Compound; Space group; System; Theory; Result
IBr3; P-1; -; r2SCAN+rVV10; calculated electronic band gap 1.52 eV
Al2W5; R-3m; -; r2SCAN; bulk elastic modulus 223 GPa
C12H12S4; P21/c; at 4 GPa; TASK; calculated electronic band gap 1.48 eV
Fe3Mn2Ni2; I4mm; -; MACE-MPA-0 (machine-learned potential); softest optical mode frequency at q = 0 (negative if unstable) 90.59 cm^-1
Ag2SiTe3; Cm; -; HSE06; DOS within ~0.4 eV of EF 0.242 states/eV per atom
Cd3Se5Zn2; Imm2; -; Stillinger-Weber (force field); "Voigt–Reuss–Hill shear modulus 31.17 GPa; Young's modulus (Voigt–Reuss–Hill average) 79.70 GPa; Poisson's ratio νH in the Hill approximation 0.279; longitudinal acoustic velocity (polycrystalline average) 4.259 km/s; polycrystalline shear wave velocity 2.360 km/s; Debye characteristic temperature from elastic data 265.6 K"
Mo4Ti5; P-3m1; -; PBEsol; "DOS within ~0.2 eV of EF 1.221 states/eV per atom; Voigt–Reuss–Hill shear modulus 46.00 GPa; Young's modulus (Voigt–Reuss–Hill average) 126.4 GPa; elastic stiffness coefficient c11 232.7 GPa; elastic stiffness coefficient c12 133.9 GPa; elastic stiffness coefficient c13 127.3 GPa"
Ag6MnTi; P4/mmm; -; BEEF-vdW; "DOS within ~0.2 eV of EF 0.825 states/eV per atom; spin polarisation near the Fermi level 12.49 %; largest on-site spin moment 4.211 μ_B"